## Ga₂NP in P3m1
PBEsol results
unit-cell parameter a: 3.503 Å
lattice constant c: 5.840 Å
ρ_calc: 4.935 g cm⁻³
average nearest-neighbor distance ⟨dNN⟩: 2.064 Å
minimum atomic pair distance r_min: 1.954 Å